DFT results

Task: estimate the PET-OMat-S (machine-learned potential) result for B2NP (space group P-4m2).
Answer: ΔEf -0.4 eV per atom

Q: What does LDA+SOC give for SSeSr4Te2 (space group Cmmm)?
A: The ΔEf is -1.9 eV per atom.

Task: estimate the PBEsol result for Ge2Rh (space group I4/mcm).
Answer: ΔEf -0.4 eV per atom

Q: What does OFR2 give for Al3Au4Sn (space group Im-3m) (remark: doubtful: it includes the strain energy of another functional's geometry)?
A: The ΔEf is -0.1 eV per atom.

Q: What does HSE06 give for Na2O4SiSr (space group I-42m)?
A: The ΔEf is -2.5 eV per atom.

Task: estimate the vdW-DF2 result for HfNbS6Sn (space group R3).
Answer: ΔEf -1.2 eV per atom

Q: What does RPA@r2SCAN give for indium orthotantalate (space group Cmmm)?
A: The ΔEf is -2.5 eV per atom.

Q: What does PET-OMat-S (machine-learned potential) give for CdZn7S4Se4 (space group P3m1)?
A: The ΔEf is -0.7 eV per atom.